With r2SCAN, with independent particles, we obtain for monoclinic Co<sub>4</sub>Fe<sub>5</sub>Ge (C2/m, monoclinic) a film's extinction coefficient k at 193 nm of 1.66 and a film's refractive index n at 193 nm of 1.58. With r2SCAN with the gap of HSE06, with independent particles, we obtain for hexagonal yttrium indium oxide (P6<sub>3</sub>cm, hexagonal) a film's extinction coefficient k at 193 nm of 0.38 and a film's refractive index n at 193 nm of 2.09. With r2SCAN with the gap of HSE06, with independent particles, we obtain for rhombohedral Al<sub>4</sub>CdAs<sub>4</sub>Se (R3m, rhombohedral) a film's extinction coefficient k at 193 nm of 2.62 and a film's refractive index n at 193 nm of 1.83. Calculations on cubic Mg<sub>2</sub>Ag<sub>2</sub>F<sub>7</sub> (Fd-3m, cubic) with r2SCAN, with independent particles yield a film's extinction coefficient k at 193 nm of 0.19 and a film's refractive index n at 193 nm of 1.53. With r2SCAN, with independent particles, we obtain for tetragonal Cu<sub>4</sub>MgSc<sub>3</sub> (P4/mmm, tetragonal) a film's extinction coefficient k at 193 nm of 2.31, a film's refractive index n at 193 nm of 1.19 and a thickness for an optical density of 3 at 193 nm of 48 nm. With r2SCAN+rVV10, with independent particles, we obtain for monoclinic InBi<sub>3</sub>Te<sub>4</sub> (Pm, monoclinic) a film's extinction coefficient k at 193 nm of 1.43 and a film's refractive index n at 193 nm of 1.32. Calculations on pyrite-type palladium diantimonide with r2SCAN, with independent particles yield a film's extinction coefficient k at 193 nm of 1.90 and a film's refractive index n at 193 nm of 1.29. Calculations on SmMnSi (P4/nmm) with r2SCAN, with independent particles yield a film's extinction coefficient k at 193 nm of 1.95, a film's refractive index n at 193 nm of 1.58 and a thickness for an optical density of 3 at 193 nm of 56 nm.